Calculated properties

## aqueous oxidation of the Ge-Ge bond of GeH(SiH3)2-GeH3 (a cluster model of SiGe) by HO2⁻, microsolvated by 3 additional H2O, c(etchant) = 1 mol/L, oxidation in multiple steps
PBE0-D3(BJ)/SMD//B3LYP-D4 results
remark: this method missed its lab check
Gibbs energy of the reactant complex relative to the separated reactants (25 °C): 21.8 kJ/mol
Gibbs energy of the first transition state relative to the separated reactants (Ge-O forms and Ge-Ge breaks, 25 °C): 93.0 kJ/mol
Gibbs energy of the intermediate relative to the separated reactants (with the bond broken and nothing in its place, 25 °C): 71.9 kJ/mol
Gibbs energy of the second transition state relative to the separated reactants (Ge-O forms and O-O breaks, 25 °C): 113.3 kJ/mol
Gibbs energy of the product complex relative to the separated reactants (25 °C): -300.1 kJ/mol

## the gas-phase dissociation NbI2 → NbI + I
CCSD(T)//ωB97X-D3(BJ) results
remark: not checked against measurements; includes a large, rough spin-orbit shift
bond dissociation energy at 0 K: 3.60 eV

## gaseous Mo(NEtMe)6
PBE0-D3(BJ) results
shortest Mo-N distance (centre to ligand): 2.028 Å
longest Mo-N distance (centre to ligand): 2.039 Å
intrinsic atomic orbital charge on the central Mo: 1.50 e
Bader charge on the central Mo: 2.44 e

## 2H-tungsten(IV) sulfide (space group P63/mmc), H_i defect, 2H polytype, at the measured lattice, charge -1, atom: S with 1 H at 1.47 Å and 3 W at 2.42 to 2.71 Å, 1.5 Å from the defect
r2SCAN ΔSCF results
remark: such values missed their lab check, which had only other elements
core-level S 2p binding-energy shift (relative to the perfect crystal): -0.13 eV
initial-state part of the S 2p shift (relative to the perfect crystal): -0.14 eV
final-state (screening) part of the S 2p shift (relative to the perfect crystal): 0.01 eV

## amorphous oxide with a metal composition of In:Ga:Zn = 2:3:1, In atom (bonded to 6 O; 3.51 Å from the defect) at an O vacancy (charge 0; the missing O was bonded to 1 In and 2 Ga; nearest metals In at 1.4 Å, Ga at 2.0 Å, Ga at 2.5 Å, Zn at 3.5 Å and Ga at 3.5 Å)
r²SCAN results
remark: not checked against measurements; a learned potential made the glass; with the core hole its sign may differ
initial-state In 1s binding-energy shift (relative to its element's mean in the defect-free film): -0.18 eV
initial-state In 1s binding-energy shift (relative to the same atom without the defect): -0.12 eV

## the reaction CHNH* → HCN* + H* on Al-terminated θ-CuAl2(001)
rev-vdW-DF2 results
N-H distance in the transition state (breaking bond): 1.67 Å
magnitude of the transition state's imaginary frequency (rigid slab): 834 cm-1
net Bader charge on the adsorbate in the transition state: -2.32 e
zero-point correction to the forward barrier: -0.20 eV

## VN(001)/P4mm-PbTiO3(001)/VN(001) capacitor under short-circuit boundary conditions, 17 cation planes thick, ending in TiO2, rock-salt VN strained to fit the film, abrupt single-domain model
r2SCAN+rVV10 results
remark: not checked against measurements
mean out-of-plane polar cation-anion offset in the bulk: 0.41 Å

## Al(N(CH3)2)3/Al3Ta(110) (Al-terminated)
rev-vdW-DF2 results
remark: this method missed its lab check on binding energies
harmonic free energy of adsorption at 10 Pa (200 °C): -1.38 eV
harmonic free energy of adsorption at 10 Pa (300 °C): -1.06 eV
harmonic free energy of adsorption at 10 Pa (400 °C): -0.74 eV

## V_O + N near the interface of a-HfO2 on a-InGa3Zn2O8, in the amorphous HfO2, 0.2 Å away from interface 1
HSE results
remark: one site in one model; its depth differs with its charge
net spin moment (charge state +1): 0.00 μB
length of the N atom's shortest bond, to O (charge state +1): 1.442 Å
intrinsic atomic orbital (IAO) charge of the N atom (charge state +1): -0.53 e

## aluminium antimonide (AlSb) (space group F-43m), W_i defect
DD-RSH-CAM results
remark: a lower state may be missing; spin-orbit coupling matters here, and is left out; a less sure level; less sure for a partly filled d or f shell; a charge may not be stable; this method missed its lab check
transition level above valence band (+2/+1): 0.20 eV
transition level below conduction band (+2/+1): 1.59 eV

## bare W(110), reaction MoCl5 → MoCl4* + Cl* at a full inhibitor layer of 1-hexyne (bound by BuCCH → C6H9* + ½ H2; 5.4 per nm²), 1.48 nm² cell
optB88-vdW//r2SCAN+rVV10 results
remark: not checked against measurements
reaction energy (from the separated reactants to the adsorbed products): 0.28 eV

## amorphous InGaZnO4, one He atom, at one cell's bottleneck, in a ring of 1 Ga, 1 In, 2 Zn and 4 O atoms, centred 1.58 Å from the nearest atom of the undisturbed glass, closest contact He to Zn 1.85 Å
rev-vdW-DF2 on r2SCAN+rVV10 geometries results
remark: not checked against measurements; a learned potential made the glass
barrier to permeation (highest point of the easiest path through the glass, relative to the free gas): 1.83 eV
barrier to diffusion (highest point of the easiest path through the glass, relative to the lowest site): 1.58 eV

## amorphous ternary oxide containing gallium and zinc in a mole ratio of 5 to 1, Zn atom (neighbours O at 1.89, 1.92 and 1.97 Å; nearest metal Ga at 2.91 Å; 2.0 Å from the defect) at an O vacancy holding one H (charge 0; as H on metal; the missing O was bonded to 2 Ga and 1 Zn; nearest metals Ga at 1.8 Å, Zn at 2.0 Å, Ga at 2.2 Å, Ga at 2.6 Å and Ga at 2.8 Å)
r²SCAN results
remark: not checked against measurements; a learned potential made the glass; the isotropic part lacks core polarization; this form is never the stable one in HSE06
isotropic ⁶⁷Zn hyperfine coupling: 141 MHz
principal ⁶⁷Zn hyperfine value (smallest in size): 134 MHz
principal ⁶⁷Zn hyperfine value (middle in size): 134 MHz
principal ⁶⁷Zn hyperfine value (largest in size): 156 MHz

## single Cu atom adsorbed on clean orthorhombic NiSi(010) (Pnma axes, b shortest)
transition-state theory on RPBE with r2SCAN+rVV10's prefactor results
remark: the same calculation in r2SCAN+rVV10 missed its lab check on barriers; the adatom is metastable, as it's lower once it enters or rearranges the surface; the thin slab distorts; the surface is metastable, as it has a lower form
rate per path of hopping in the easiest direction (25 °C): 1e+06 s⁻¹
rate per path of hopping in the easiest direction (100 °C): 2.1e+07 s⁻¹
rate per path of hopping in the easiest direction (250 °C): 6.9e+08 s⁻¹
rate per path of hopping in the easiest direction (400 °C): 4.8e+09 s⁻¹

## Si-Si bond cleavage in Si(OH)3-SiH3 (a cluster model of silicon) by HF2⁻ in aqueous solution, 1 further explicit water, etchant at 1 mol/L, associative path
ωB97M-V/C-PCM//B3LYP-D4 results
remark: this method missed its lab check; with so few waters the separated reactants lie too high, so the etchant seems too reactive
Gibbs energy barrier at 25 °C (largest rise from the reactants or any minimum reached first): 44.3 kJ/mol
log10 of the Eyring rate per bond in s⁻¹ (25 °C, 1 mol/L of etchant): 5.0

## amorphous oxide with a metal composition of In:Ga:Zn = 4:2:3, O atom (bonded to 3 In and 1 Zn; 3.04 Å from the defect) at interstitial H (charge +1; as a hydroxyl; nearest metals Zn at 2.3 Å, In at 2.4 Å, Ga at 2.5 Å, Zn at 2.7 Å and In at 3.0 Å)
r²SCAN results
remark: not checked against measurements; a learned potential made the glass; includes a lasting rearrangement of the glass; without the cell's charged background, about 0.2 eV higher per unit of positive charge; with the core hole its sign may differ
initial-state O 1s binding-energy shift (relative to its element's mean in the defect-free film): -0.40 eV
initial-state O 1s binding-energy shift (relative to the same atom without the defect): 0.15 eV

## wurtzite AlN (space group P63mc), Zn on Al's site next to interstitial H, charge 0, atom: Zn with 1 H at 1.78 Å and 4 N at 1.94 to 2.43 Å, part of the defect
r2SCAN ΔSCF results
remark: such values missed their lab check, which had only other elements
core-level Zn 2p binding-energy shift (relative to Zn on Al's site at charge -1): 1.35 eV
initial-state part of the Zn 2p shift (relative to Zn on Al's site at charge -1): 1.56 eV
final-state (screening) part of the Zn 2p shift (relative to Zn on Al's site at charge -1): -0.21 eV

## gas-phase DI channel e⁻ + ZnHCl → 2e⁻ + ZnH⁺ + Cl
PBE0-D3(BJ)//ωB97X-D3(BJ) results
remark: not checked against measurements
thermochemical threshold energy at 0 K: 12.49 eV

## interstitial H in amorphous In-Ga oxide (In:Ga = 1:5), 180-atom sample no. 7, Fermi level at the conduction band minimum, against ½H2
DD-PBE0 results
remark: a learned potential made the glass; not checked against measurements
formation energy at the most stable site (charge +1): -0.11 eV
formation energy at the most stable site (charge -1, counting only the hydride at -1): -0.07 eV

## corundum (aluminium oxide), Sb_Al defect, relaxed off-site Sb configuration, -2 charge state
r²SCAN results
distance from Sb to O (the 3 nearest O among the neighbors of Sb and of its starting site): 2.09 Å
stretching force constant between Sb and O (the 3 nearest O among the neighbors of Sb and of its starting site): 10.9 eV/Å²
distance from Sb to O (the 4th to 6th nearest O among the neighbors of Sb and of its starting site): 2.79 Å
stretching force constant between Sb and O (the 4th to 6th nearest O among the neighbors of Sb and of its starting site): 2.4 eV/Å²

## freestanding (010)-oriented ZrO2 thin film 8 cation layers thick, cut from the ferroelectric orthorhombic Pca2_1 phase, c-axis polarization, substitution of 2 F for one O on both sides of the slab (2 per side, cell area 27 Å²)
r2SCAN+rVV10 results
remark: not checked against measurements; the k-mesh can miss a band edge
electron affinity (from the bulk band edge, mean of both faces): 3.50 eV

## gaseous AsHMe, name: hydrido(methyl)arsenic
binary-encounter-Bethe (BEB) theory on Hartree-Fock orbitals with an ωB97M-V threshold results
remark: not checked against measurements
total electron-impact ionization cross section at 70 eV: 7.54 Å²
total electron-impact ionization cross section at 100 eV: 7.04 Å²
total electron-impact ionization cross section at 200 eV: 5.26 Å²
total electron-impact ionization cross section at 500 eV: 2.94 Å²
total electron-impact ionization cross section at 1000 eV: 1.75 Å²

## amorphous oxide with a metal composition of In:Ga:Zn = 10:1:1, In atom (bonded to 5 O; 3.58 Å from the defect) at interstitial H (charge -1; as a hydroxyl; nearest metals In at 2.6 Å, Ga at 2.6 Å, Ga at 2.8 Å, In at 2.8 Å and In at 3.1 Å)
LAK on r2SCAN geometries results
remark: such values missed their lab check, which had only other elements; a learned potential made the glass; it may ionize in a larger cell; metals trap two of the electrons, and in HSE06 such forms are almost never as stable as charge +1; includes a lasting rearrangement of the glass
quadrupole coupling C_Q of ¹¹⁵In: 223 MHz

## amorphous-phase Zr2Al2O7, one He atom
PBE0-D3(BJ) on r2SCAN+rVV10 geometries results
remark: not checked against measurements; a learned potential made the glass
solution energy at the lowest site (from the free gas, negative if bound, median over 5 cells): 0.19 eV